Computed values

We ran r²SCAN+rVV10 on the reaction HF(g) → HF(surface, split or whole) on GaN(101̄0) slab with 6.1 HF per nm² adsorbed on its originally bare surface (0.99 nm² cell) (remark: not checked against measurements) and found that its average reaction energy from zero to this coverage is -2.85 eV and its incremental reaction energy, averaged from 4.1 per nm² up to this coverage is -2.66 eV.

When gaseous CrI (name: chromium monoiodide) is calculated with B2GP-PLYP-D3(BJ)//ωB97X-D3(BJ) (remark: not checked against measurements; probably a little low, as the bonds to iodine come out too short), the vertical first electron affinity is 1.14 eV.

We ran optB88-vdW//rev-vdW-DF2 on SiH₃OCH(CH₃)₂* → SiH₂OCH(CH₃)₂* + H* on the Si-terminated C54-TiSi₂(111) surface (remark: the same calculation in rev-vdW-DF2 missed its lab check) and found that its activation barrier relative to the adsorbed reactant is 0.13 eV and its transition-state energy relative to the gas-phase reactant is -0.59 eV.

When monoclinic (P21/c) HfO2 with Ce on 6.25% of the cation sites (clamped to the polar phase's (001) plane at 0% biaxial strain, in its own lowest orientation, one quasi-random Hf30Ce2O64 cell) is calculated with HSE06 on r²SCAN+rVV10 geometries (remark: not checked against measurements), the highest occupied electronic level measured from that of the polar Pca2_1 film, with energies lined up at the anions is -0.05 eV and the conduction-band-minimum shift from the polar Pca21 film's value, anion-aligned is 0.10 eV.

When an O atom (bonded to 2 Si at 1.60 to 1.61 Å with an angle of 144°; 5.6 Å into the amorphous SiO2 from the interface at the Si face (0001) of 4H-SiC) in a stack of SiO₂ on the polar planes of SiC (4H polytype) is calculated with PBEsol ΔSCF on HSE06 geometries (remark: atoms' shifts narrowly missed their lab check; one small model of the interface), the O 1s XPS peak shift towards higher binding energy from the average position inside the amorphous SiO₂ is 0.03 eV, the initial-state O 1s CLS (vs. a-SiO₂ interior average) is -0.07 eV and the total minus initial-state O 1s core-level shift (both relative to the mean line inside the amorphous SiO₂) is 0.10 eV.

When the surface reaction cyclo[C(CH₂CH₃)(SiH)CHCHCHCH](ads) → EtCp(ads) + SiH(ads) on Si-terminated IrSi(011) (b < a < c setting) is calculated with rev-vdW-DF2 (remark: this method missed its lab check; no saddle, as the path falls straight to the products), the energy of the highest point on the proposed path relative to the adsorbed reactant is 0.49 eV.

When a Sb_Al center in Al₃N₄Y [Cm] (an ordered alloy, on the 2a site with 4 N neighbours at a mean 1.96 Å, with the pure elements as reservoirs) is calculated with HSE (remark: not checked against measurements), the defect formation energy at mid-gap is 4.61 eV, the most stable charge state with the Fermi level at midgap is 2 e, the formation energy E_f of the defect with charge +2 for a Fermi level at the top of the valence band is 0.86 eV, the formation energy E_f of the defect with charge 0 for a Fermi level at the top of the valence band is 4.70 eV and the formation energy E_f of the defect with charge -2 for a Fermi level at the top of the valence band is 10.41 eV.

We ran ωB97X-D3(BJ) on gaseous ReH4⁺ (triplet, cation of: rhenium tetrahydride) and found that its distance from the rhenium centre to a ligand hydrogen atom is 1.627 Å and its ∠H–Re–H is 109 degrees.

When an isolated pair of neutral K and Mn atoms (lowest electronic state found, classical scattering by the repulsive part of the potential, by centre-of-mass energy) is calculated with scalar-relativistic CCSD(T) (remark: not checked against measurements; less sure, as one determinant describes the pair poorly), the momentum transfer cross-section σmt at a collision energy of 100 eV is 3.20 Å², the momentum transfer cross-section σmt at a collision energy of 300 eV is 1.83 Å², the momentum transfer cross-section σmt at a collision energy of 1000 eV is 0.961 Å² and the momentum transfer cross-section σmt at a collision energy of 3000 eV is 0.454 Å².

When the reaction 5 Ta(CH3)3Cl2(g) + 32 SiHCl3(g) → Ta5Si3(s) + 15 SiCl3CH3(g) + 14 SiCl4(g) + 27/2 H2(g) + 5 HCl(g) is calculated with optB88-vdW//rev-vdW-DF2 (remark: this method missed its lab check, putting depositions too far uphill), the ZPE-uncorrected reaction energy (electronic energies only) is -10.35 eV, the ΔrG at 200 °C, pi = 1 bar for every gas is -13.63 eV, the ΔrG at 300 °C, pi = 1 bar for every gas is -14.26 eV and the ΔrG at 400 °C, pi = 1 bar for every gas is -14.89 eV.

When the recoil ejection of SiCl from the surface of H/Si(100)-(2×1) (1 H per dimer atom, then H → Cl at 5.1 nm⁻²) (kick along the outward normal to the group SiCl as a whole, which has 3 Si-Si bonds to the surface and whose Si lies 1.93 Å below the highest atom, 1.18 nm² cell at 0 K, one trajectory after a recoil of 9.554 eV) is calculated with r²SCAN molecular dynamics, the m(SiCl) within the atomic spheres at t = 121.74 fs is 0.00 μ_B and the m(SiCl) within the atomic spheres at t = 161.34 fs is 0.23 μ_B.

When one H substituting for O in amorphous In-Ga-Zn oxide (In:Ga:Zn = 3:2:1) (charge +1, with H bonded to In at 1.93 Å, In at 2.22 Å, In at 2.23 Å, and 2.61 Å from the nearest O) is calculated with r²SCAN (remark: a learned potential made the glass; this method's wavenumbers just missed their lab check), the largest harmonic wavenumber of the hydrogen vibrations is 1170 cm-1 and the q_Bader(H) is -0.48 e.

When gaseous SiCl2(OSiH3) (name: dichloro(siloxo)silicon) is calculated with binary-encounter-Bethe (BEB) theory on Hartree-Fock orbitals with an ωB97M-V threshold (remark: not checked against measurements), the peak total electron-impact ionisation cross-section is 13.7 Å² and the electron energy at the ionization cross section maximum is 72 eV.

When a Hf_Nb center in ferroelectric LN [R3c] is calculated with r²SCAN with HSE06 band edges + a polaron self-interaction correction (remark: such peaks were too low in GaN; this method missed its lab check on levels), the emission maximum assuming radiative electron capture by a center of charge 0 is 2.64 eV.

When a short-circuited Pt(001)/BaTiO₃(001)/Pt(001) capacitor with a tetragonal P4mm film (17 cation planes thick, ending in TiO2, fcc Pt strained to fit the film, abrupt single-domain model) is calculated with r²SCAN+rVV10 (remark: not checked against measurements; carriers spilled into the film in r2SCAN+rVV10, so barriers and fields reflect a pinned band edge, not the interface), the out-of-plane polarisation P⊥ (film-centre structure, zero field) is 26.1 μC/cm² and the D-field in the middle of the film is 25.2 μC/cm².

We ran HSE on C15 Al2Sc [Fd-3m] (remark: not checked against measurements) and found that its G/A (ballistic) across (001) is 0.519 ×10¹⁵ S/m², its G/A (ballistic) across (110) is 0.537 ×10¹⁵ S/m², its G/A (ballistic) across (111) is 0.535 ×10¹⁵ S/m² and its direction-averaged specific Sharvin conductance is 0.535 ×10¹⁵ S/m².